Compound, Space group, Case, Theory, Remark, Ionization energy [eV], experimental value
Sb16Se21S3(001) surface, P-1, "terminated by 3 Se, with S and 4 Sb beneath, from the bulk band edges", HSE06, -, 5.52, -
Ag2ZnSiO4, I-4, "(110) surface, ending in half a plane of AgZn over O, from the bulk band edges", HSE06, -, 6.64, -
Ag2CuN4O12(100) surface, P-1, "terminated by 2 O (out of NO3), with NO, a half layer of O and N beneath, from the bulk band edges", HSE06, -, 8.09, -
MgSnF6, R-3, "(01-12) surface, ending in half a plane of F over 2 F and MgSn, from the bulk band edges", r2SCAN, -, 11.39, -
SnCr2ZnO6(01-15) surface, R3, "O-terminated, with Zn beneath, from the bulk band edges", HSE06, -, 6.94, -
Sn2Ca3Sr(010) surface, Pmc21, "Ca-terminated, with Sn beneath, from the bulk band edges", HSE06, -, 2.94, -
Sr5Cu2O8, I4/mmm, "(101) surface, ending in half a plane of O over 2 Sr, from the bulk band edges", r2SCAN, -, 5.07, -
SnMg2SiP4(001) surface, I-4, "terminated by a half layer of P, with MgSn beneath, from the bulk band edges", r2SCAN, -, 5.77, -
Rh2SrF11(110) surface, I4/mcm, "terminated by F (out of Rh2F4), with RhF4 beneath, from the bulk band edges", r2SCAN, -, 7.45, -
α-PbO2-type TiO2(010) surface, -, "terminated by 2 O, with Ti beneath, from the bulk band edges", HSE06, -, 8.15, TiO2 (phase not stated): ionisation energy 7.3 eV
CaCrP2O8(001) surface, C2/m, "terminated by a half layer of Ca, with O beneath, from the bulk band edges", HSE06, -, 6.16, -
double perovskite OsLa2NaO6(010) surface, -, "O-terminated, with O and La beneath, from the bulk band edges", HSE06, -, 5.68, -
HfCrAgS4(101) surface, Imma, "terminated by a half layer of Cr, with Ag beneath, from the bulk band edges", HSE06, -, 5.25, -
Mn2MgO4(11-1) surface, Cm, "terminated by a half layer of Mg, with 2 O beneath, from the bulk band edges", r2SCAN+U, -, 4.62, -
H-type La2Si2O7(100) surface, -, "O-terminated, with Si, O, LaO, La, 6 O, LaSi, 2 Si and O beneath, from the bulk band edges", HSE06, -, 8.21, -
Sr2SeS(110) surface, P4/mmm, "Sr2SeS-terminated, with Sr2SeS beneath, from the bulk band edges", r2SCAN+rVV10, -, 4.84, -
MnKO4(100) surface, Pnma, "O-terminated, with Mn, 2 O and KO beneath, from the bulk band edges", HSE06, -, 9.40, -
InCa3Na3P4(10-10) surface, P63mc, "Ca-terminated, with 2 Na beneath, from the bulk band edges", HSE06, -, 2.76, -
Mg2BaP2(10-10) surface, P-3m1, "terminated by a half layer of Ba, with MgP beneath, from the bulk band edges", HSE06, -, 3.15, -
tetragonal Cu3YBa2O6(102) surface, -, "terminated by O (out of CuO2), with Y beneath, from the bulk band edges", r2SCAN, -, 4.41, -
BiMnO5As(001) surface, P-1, "O-terminated, with As beneath, from the bulk band edges", r2SCAN+U, -, 6.74, -
VHfO4(110) surface, C2/m, "O-terminated, with O and V beneath, from the bulk band edges", r2SCAN+U, -, 5.79, -
CuBi2KS4(130) surface, Cmc21, "Cu-terminated, with K beneath, from the bulk band edges", HSE06, -, 4.85, -
GaBiTeO6(11-20) surface, P312, "terminated by 2 O, with O beneath, from the bulk band edges", HSE06, -, 7.57, -
BaGa2O4, P6322, "(10-10) surface, ending in Ga2O3 over Ga2O3, from the bulk band edges", HSE06, -, 7.86, -
ErO2H2Cl(10-1) surface, P21/m, "O-terminated, with H beneath, from the bulk band edges", r2SCAN+rVV10, 4f levels left out, 6.72, -
Mn3Na2Cl8(10-11) surface, R-3m, "terminated by a half layer of Cl, with Mn beneath, from the bulk band edges", r2SCAN+U, -, 7.17, -
Nb4SnBa6O18(10-14) surface, R-3m, "BaO-terminated, with Ba beneath, from the bulk band edges", HSE06, -, 5.66, -
ZrHf7O16(110) surface, P1, "terminated by 4 O, with 2 O and HfZr beneath, from the bulk band edges", r2SCAN, -, 6.29, -
C10H12MnN2O6(110) surface, C2/c, "terminated by H (out of NH2), with H (out of CH), H (out of OH), C (out of C2H), C, H, H, CH (out of C2H), O (out of OH), C (out of CH), NH (out of NH2) and CO beneath, from the bulk band edges", HSE06, -, 5.36, -
CrKP2S7(10-1) surface, C2, "S-terminated, with S, P, S, KCrS3, S and P beneath, from the bulk band edges", HSE06, -, 6.61, -
Sr2Ta2O7, Cmcm, "(010) surface, ending in Sr over 2 O, from the bulk band edges", HSE06, -, 7.44, -